DFT results

[MACE-MPA-0 (machine-learned potential)] TiNiGa (P-62m, #189), under biaxial strain of +0.5% in the (10-10) plane: energy relative to the unstrained cell = 0.421 meV/atom, mean in-plane stress, positive in tension = 0.960 GPa